crystal & space group & system & functional & remark & formation energy from the elements [eV per atom] & experiment \\
\hline
Cs2ZrPAs & No. 71 & - & SevenNet-l3i5 (machine-learned potential) & doubtful: it relaxed to a cell whose proportions differ from the given one's by over 8% & -0.37 & - \\
TiCrI6 & R3 & sheet, 1 layer & r2SCAN+rVV10 & doubtful: it includes the strain energy of another functional's geometry & -1.01 & - \\
Ni8GeSi7 & Pm & - & PET-OMat-S (machine-learned potential) & - & -0.45 & - \\
CaGa2Si2 & No. 139 & - & MACE-MPA-0 (machine-learned potential) & - & -0.16 & - \\
Nb3Ni8 & No. 12 & - & PBEsol & doubtful: it includes the strain energy of another functional's geometry & -0.30 & - \\
AlScO3 & No. 155 & - & WC & doubtful: it includes the strain energy of another functional's geometry & -3.30 & - \\
PTaC2 & No. 160 & - & r2SCAN+SOC & doubtful: it includes the strain energy of another functional's geometry & 0.30 & - \\
LaScTa2O8 & No. 21 & - & LAK & doubtful: it includes the strain energy of another functional's geometry & -3.50 & - \\
In2Ga3AlSb6 & No. 6 & - & SevenNet-0 (machine-learned potential) & - & -0.13 & - \\
YGaPb & No. 189 & - & LDA & doubtful: it includes the strain energy of another functional's geometry & -0.44 & - \\
Mn3FeRu2As3 & Amm2 & - & PBE & - & -0.17 & - \\
YScAl2N4 & No. 25 & - & PET-MAD-S 1.6 (machine-learned potential) & - & -1.61 & - \\
hexagonal lanthanum(III) oxide & No. 164 & - & vdW-DF-cx & doubtful: it includes the strain energy of another functional's geometry & -3.66 & formation enthalpy -428.7 kcal/mol (hexagonal, 298.15 K) \\
WPt & No. 123 & - & PET-MAD-S 1.6 (machine-learned potential) & - & -0.20 & - \\
InAlS3 & R3c & - & r2SCAN & doubtful: it includes the strain energy of another functional's geometry & -0.95 & - \\
Pt3PdSi4 & No. 26 & - & r2SCAN & doubtful: it includes the strain energy of another functional's geometry & -0.65 & - \\